Simulation summary

## Si (Fd-3m), cleavage through a sheet of Zn on Si sites in the (111) plane, 1.95 Zn per nm² or 1 per 4 primitive cells of the plane, neutral cell, cut between atomic planes 2.36 Å apart
HSE06 on r2SCAN geometries results
remark: not checked against measurements; may depend on the slab's thickness; less certain, as the guest may lift the face's reconstruction
relaxed ΔW_sep per Zn atom (bulk-to-surface E_seg, negative if embrittling): -2.08 eV
relative change in relaxed work of separation with respect to the pure crystal: -21.3 %
Griffith work of fracture after relaxation (both fracture surfaces together): 2.41 J/m^2